Computed values

Task: estimate the r²SCAN+rVV10 result for a neutral Cd vacancy in CdBe3Se4 (I-42m).
Answer: change of the net moment by a vacancy 1.82 μB

Task: estimate the r2SCAN meta-GGA result for a neutral O vacancy in Al3BAs4O16 (I-4).
Answer: change of the net moment by a vacancy 0.00 μB

Task: estimate the r2SCAN meta-GGA result for a neutral O-site vacancy (VO) in trigonal Bi2 Mn1 O6 (P312).
Answer: change of the net moment by a vacancy 0.00 μB

Q: What does r²SCAN+U give for a neutral O-site vacancy (VO) in orthorhombic CaFeO₃ (calcium ferrate(IV)) (Imma)?
A: The change of the net moment by a vacancy is 2 μB.

Task: estimate the r2SCAN meta-GGA result for a neutral Se-site vacancy (VSe) in sulvanite copper niobium selenide.
Answer: change of the net moment by a vacancy 0.00 μB

Task: estimate the r2SCAN meta-GGA result for a neutral N-site vacancy (VN) in beta-ditantalum nitride.
Answer: change of the net moment by a vacancy 0.00 μB

Task: estimate the r2SCAN meta-GGA result for a neutral Si-site vacancy (VSi) in tetragonal B1 Na1 O4 Si1 (I4̄).
Answer: change of the net moment by a vacancy 0.00 μB

Q: What does r2SCAN meta-GGA give for a neutral O-site vacancy (VO) in rhombohedral As2 Ba1 O6 Sn1 (R3̄m)?
A: The change of the net moment by a vacancy is 0.00 μB.